polar orthorhombic HfO2 (space group 29) with cation-site Sc at 6.25% and compensating O vacancies on 1.56% of the O sublattice, (001) film at -1% biaxial strain, one quasi-random Hf30Sc2O63 cell, uniform polarization reversal through the tetragonal structure by HSE06 on r2SCAN+rVV10 geometries => theoretical bandgap energy (at the transition state) 5.71 eV
antipolar orthorhombic (Pbca) Hf0.5Zr0.5O2, clamped to the polar phase's (101) plane at -1% biaxial strain, in its own lowest orientation, one quasi-random Hf16Zr16O64 cell by r2SCAN meta-GGA (remark: not checked against measurements) => theoretical bandgap energy 4.53 eV
polar Pca2₁ HfO2 with cation-site fractions of 3.12% La and 3.12% V, stress-free, one quasi-random Hf30LaVO64 cell, uniform polarization reversal through the tetragonal structure by HSE06 on r2SCAN+rVV10 geometries (remark: the tetragonal structure is distorted) => theoretical bandgap energy (at the transition state) 3.49 eV
HfO2, tetragonal, S.G. P42/nmc, cation sites 3.12% Y and 3.12% V, stress-free, one quasi-random Hf30YVO64 cell by HSE06 on r2SCAN+rVV10 geometries (remark: not checked against measurements; the tetragonal cell is distorted, and is tetragonal only on average) => theoretical bandgap energy (counting any defect levels) 3.88 eV
Hf0.5Zr0.5O2 in the antipolar orthorhombic Pbca structure with a non-compensated O vacancy content of 1.56% (per O site), clamped to the polar phase's (111) plane at 0% biaxial strain, in its own lowest orientation, one quasi-random Hf16Zr16O63 cell by r2SCAN+rVV10 (remark: not checked against measurements) => theoretical bandgap energy (counting any defect levels) 1.80 eV
Be-alloyed rock-salt CaO containing 2 Be in place of Ca per 16 formula units, one quasi-random cell, stress-free, space group P-1 by DD-PBE0 on r2SCAN+rVV10 geometries (remark: not checked against measurements) => theoretical bandgap energy 6.66 eV
polar orthorhombic HfO2 (space group 29) with cation-site La at 6.25% and compensating O vacancies on 1.56% of the O sublattice, (111) film at +1% biaxial strain, one quasi-random Hf30La2O63 cell, lowest unconstrained path found for polarization reversal in 32 formula units by HSE06 on r2SCAN+rVV10 geometries => theoretical bandgap energy (at the transition state) 5.28 eV
polar orthorhombic (Pca21) HfO2 with uncompensated vacancies on 3.12% of the O sites, clamped to the polar phase's (111) plane at 0% biaxial strain, in its own lowest orientation, Hf32O62 cell by HSE06 on r2SCAN+rVV10 geometries (remark: not checked against measurements) => theoretical bandgap energy (counting any defect levels) 2.17 eV